Compound & Symmetry & Case & Method & Remark & Result \\
\hline
Cd5ZnS3Se3 & P3m1 & -1.5% biaxial strain in the (10-10) plane & MACE-MPA-0 (machine-learned potential) & - & strain energy E$_s$ 2.556 meV per atom; average of the two in-plane principal stresses (tension taken as positive) -1.002 GPa \\
BaSrTi$_2$O$_6$ & No. 123 & +0.8% biaxial strain in the (001) plane & rigid-ion Morse (force field) & - & strain energy E$_s$ 1.149 meV per atom; average of the two in-plane principal stresses (tension taken as positive) 1.813 GPa \\
hexagonal WSi2 & P6222 & -0.8% uniaxial strain along [1-100] & DFT-r2SCAN & - & strain energy E$_s$ 1.143 meV per atom; tension-positive uniaxial stress -3.419 GPa \\
C4H16Cl6N2Pt & Immm & -0.8% uniaxial strain along [100] & r²SCAN+rVV10 & - & strain energy E$_s$ 0.055 meV per atom; tension-positive uniaxial stress -0.170 GPa \\
Ti$_2$FeAuCo$_2$Al$_2$ & No. 115 & +1.5% biaxial strain in the (001) plane & SevenNet-l3i5 (machine-learned potential) & doubtful: it relaxed to a cell whose proportions differ from the given one's by over 8% & strain energy E$_s$ 2.563 meV per atom; average of the two in-plane principal stresses (tension taken as positive) 2.128 GPa \\
Zr$_2$Nb$_2$Ge$_3$ & No. 12 & +1.5% biaxial strain in the (001) plane & SevenNet-0 (machine-learned potential) & - & strain energy E$_s$ 3.791 meV per atom; average of the two in-plane principal stresses (tension taken as positive) 2.151 GPa \\
YNiIn & P-62m & +3% biaxial strain in the (10-10) plane & DFT-r2SCAN & doubtful & strain energy E$_s$ 13.30 meV per atom \\
Pb2Sn2HgS5 & Cm & +1.5% biaxial strain in the (001) plane & PET-OMat-S (machine-learned potential) & - & strain energy E$_s$ 1.632 meV per atom; average of the two in-plane principal stresses (tension taken as positive) 0.646 GPa \\
wurtzstannite Cu$_2$HgGeS$_4$ & - & +1.5% biaxial strain in the (010) plane & MACE-MPA-0 (machine-learned potential) & - & strain energy E$_s$ 2.924 meV per atom; average of the two in-plane principal stresses (tension taken as positive) 1.514 GPa \\
Fe$_5$Co$_2$Ni & No. 139 & +2% biaxial strain in the (001) plane & PET-OMat-S (machine-learned potential) & - & strain energy E$_s$ 4.835 meV per atom; average of the two in-plane principal stresses (tension taken as positive) 3.486 GPa \\
Ta$_3$Ni$_4$ & No. 139 & -2% uniaxial strain along [100] & MACE-MPA-0 (machine-learned potential) & - & strain energy E$_s$ 1.905 meV per atom; tension-positive uniaxial stress -2.146 GPa \\
SC16 GaAs & - & -3% uniaxial strain along [111] & DFT-r2SCAN & - & strain energy E$_s$ 7.400 meV per atom; tension-positive uniaxial stress -3.825 GPa \\
Cd2LaRh & Cmcm & +3% uniaxial strain along [010] & PET-OMAD-S (machine-learned potential) & doubtful: it relaxed to a cell whose proportions differ from the given one's by over 8% & strain energy E$_s$ 4.423 meV per atom; tension-positive uniaxial stress 1.849 GPa \\
gray As & R-3m & +2.4% biaxial strain in the (0001) plane, other dimensions held & PBEsol+D3(BJ) & - & strain energy E$_s$ 14.48 meV per atom; average of the two in-plane principal stresses (tension taken as positive) 4.712 GPa \\
wolframite-type InVO4 & P2/c & +0.8% biaxial strain in the (001) plane & PET-OMAD-S (machine-learned potential) & - & strain energy E$_s$ 1.132 meV per atom; average of the two in-plane principal stresses (tension taken as positive) 2.052 GPa \\
Zn$_2$SiO$_4$-V & - & -2.4% biaxial strain in the (100) plane & PET-MAD-S 1.6 (machine-learned potential) & - & strain energy E$_s$ 11.28 meV per atom; average of the two in-plane principal stresses (tension taken as positive) -7.868 GPa \\
B$_4$N$_2$PSb & No. 8 & -3% biaxial strain in the (100) plane & r²SCAN+rVV10 & doubtful & strain energy E$_s$ 26.06 meV per atom \\
B-Ta$_2$O$_5$ & - & +2.25% uniaxial strain along [100] & DFT-PBEsol & - & strain energy E$_s$ 4.359 meV per atom; tension-positive uniaxial stress 5.524 GPa \\
Ti$_4$AgAl$_5$ & No. 123 & +1.6% uniaxial strain along [001] & EAM (force field) & - & strain energy E$_s$ 0.516 meV per atom; tension-positive uniaxial stress 0.568 GPa \\
ZrPtSi & Pnma & +2% uniaxial strain along [001] & DFT-r2SCAN & - & strain energy E$_s$ 5.718 meV per atom; tension-positive uniaxial stress 5.431 GPa \\
triclinic Ag$_2$Mo$_2$O$_7$ & - & +2% biaxial strain in the (100) plane, other dimensions held & DFT-PBEsol & - & strain energy E$_s$ 5.058 meV per atom; average of the two in-plane principal stresses (tension taken as positive) 2.874 GPa \\
VPd$_3$ & No. 194 & -0.75% biaxial strain in the (0001) plane & SevenNet-0 (machine-learned potential) & - & strain energy E$_s$ 1.405 meV per atom; average of the two in-plane principal stresses (tension taken as positive) -2.050 GPa \\
CuTi4Al5 & P4/mmm & +0.75% shear strain between [001] and [110] & PET-OMat-S (machine-learned potential) & - & strain energy E$_s$ 0.294 meV per atom; τ$_{shear}$ 0.817 GPa \\
Pb$_3$ZrTi$_2$O$_9$ & No. 6 & +2.4% uniaxial strain along [001] & DFT-r2SCAN & - & strain energy E$_s$ 3.119 meV per atom; tension-positive uniaxial stress 1.947 GPa \\